DFT results

[HSE06] SSb2Sn2Te4 [No. 164]: calculated smallest direct gap = 0.34 eV